{"compound": "Y6CN2", "space_group": "C2/m", "method": "r2SCAN", "calculated density [g/cc]": 4.84, "signed distance to the hull of all other phases (positive above) [meV atom⁻¹]": 38, "energy of cohesion [eV/atom]": 5.63, "DOS(EF) [per eV per atom]": 0.48}
{"compound": "F4̄3m InSb(110) on an I4₁/amd CaCrO₄(100) substrate", "method": "r²SCAN+rVV10 with HSE06 band edges", "valence band offset ΔEv (positive if lower in CaCrO₄) [eV]": 3.48, "conduction band offset ΔEc (positive if lower in CaCrO₄) [eV]": 0.00433}
{"compound": "IrGe on InP(110)", "method": "r²SCAN with HSE06 band edges", "remark": "this method failed a lab check: a barrier's change between two contacts on one III–V crystal; this method failed a lab check: a barrier's change between two nitrides or other such compounds on Si or Ge", "electron injection barrier [eV]": 0.360, "hole injection barrier [eV]": 0.976}
{"compound": "Aea2 Si₂CN₄(100) covered by Pm3̄m TiRu(110)", "method": "r²SCAN+rVV10", "remark": "this method failed a lab check: work of separation", "interfacial work of separation [J/m^2]": 2.29}
{"compound": "ML PtTe₂ contacted by Ir(111)", "method": "r²SCAN+rVV10 with HSE06 band edges", "remark": "this method failed a lab check: a barrier's change between two contacts, against spectra", "electron injection barrier [eV]": 1.02, "hole injection barrier [eV]": -0.369}
{"compound": "Ta/AlP(110) interface", "method": "r²SCAN with HSE06 band edges", "remark": "this method failed a lab check: a barrier's change between two contacts on one III–V crystal; this method failed a lab check: a barrier's change between two nitrides or other such compounds on Si or Ge", "electron injection barrier [eV]": 0.495, "hole injection barrier [eV]": 1.76}
{"compound": "P63/mmc AlTi4N3(0001) on Pnma CaZrO3(001)", "method": "r²SCAN+rVV10 with HSE06 band edges", "remark": "this method failed a lab check: a barrier's change between two metals on one substrate", "electron injection barrier [eV]": 0.789, "hole injection barrier [eV]": 4.84}
{"compound": "OsAl₂", "space_group": "I4/mmm", "method": "r2SCAN", "atomic volume [Å³ per atom]": 13.8}
{"compound": "monolayer MgBr₂ stacked on monolayer PtSSe", "method": "r²SCAN+rVV10", "interface binding energy [meV Å⁻²]": 11.0, "interface spacing [Å]": 3.57, "interface dipole potential step [eV]": -0.127}
{"compound": "Fm3̄m SnTe(110) on a P6₃/mmc WSe₂(0001) substrate, fit 2", "method": "r²SCAN+rVV10 with HSE06 band edges", "valence band offset ΔEv (positive if lower in WSe₂) [eV]": 0.682, "conduction band offset ΔEc (positive if lower in WSe₂) [eV]": -0.479}
{"compound": "orthorhombic CaBi₂Ta₂O₉", "method": "HSE06", "calculated bandgap [eV]": 4.28}
{"compound": "Ir(111) deposited on K-ended KMgF₃(001) (cubic perovskite structure)", "method": "r²SCAN+rVV10 with HSE06 band edges", "electron injection barrier [eV]": 6.12}